We ran PBEsol ΔSCF on r²SCAN geometries on the P<sub>C</sub>–Cl<sub>C</sub> complex in 4H-SiC (4H polytype, charge 0, on the C site with 4 Si at 1.88 to 1.90 Å and the C site with 4 Si at 1.89 Å, atom: Cl with 4 Si at 2.18 to 2.70 Å, part of the defect) (remark: such values missed their lab check, which had only other elements) and found that its Cl 2p core-level shift with respect to Cl_C in the +3 charge state is -2.07 eV. When the Cl<sub>O</sub>–Cl<sub>O</sub> complex in cuprite Cu<sub>2</sub>O (charge -2, atom: Cl with 4 Cu at 2.17 to 2.54 Å and 1 O at 2.77 Å, part of the defect) is calculated with HSE06 ΔSCF on r²SCAN geometries (remark: such values missed their lab check, which had only other elements), the Cl 2p core-level shift with respect to Cl_O in the +1 charge state is -4.48 eV. When the Cl<sub>O</sub>–Ca<sub>Al</sub> complex in α-Al<sub>2</sub>O<sub>3</sub> (charge 0, atom: Cl with 3 Al at 2.13 to 2.24 Å, 1 Ca at 2.49 Å and 5 O at 2.70 to 2.73 Å, part of the defect) is calculated with r²SCAN ΔSCF (remark: such values missed their lab check, which had only other elements), the Cl 2p core-level shift with respect to Cl_O in the +1 charge state is -0.82 eV, the initial-state component of the Cl 2p XPS chemical shift, referenced to chlorine substituting for oxygen in the +1 charge state is -0.85 eV and the final-state screening term in ΔE<sub>B</sub>(Cl 2p) relative to Cl_O(q = +1) is 0.03 eV.